Q: What does r2SCAN give for the Ga–La complex (Ga_Al–La_Al) in alpha-aluminium oxide (R-3c) (most stable geometry for each charge state) (remark: its two charges lie on unlike sites or axes; not checked against measurements)?
A: The (0/2-) CTL above the VBM is 6.50 eV, the dε(0/-2)/dP, referenced to the VBM is 35 meV/GPa and the d[EC − ε(0/-2)]/dP is 15 meV/GPa.

Task: estimate the G₀W₀@r2SCAN + r2SCAN relaxation energies result for a Ru atom occupying a Sc lattice site (Ru_Sc) in cubic scandium(III) oxide (Wyckoff 8a site, 6-fold coordinated by O, mean neighbour distance 2.12 Å) (remark: less sure for a partly filled d or f shell; the host's gap may be too narrow; not converged with the cell's size; not checked against measurements).
Answer: (0/-) CTL above the VBM 4.09 eV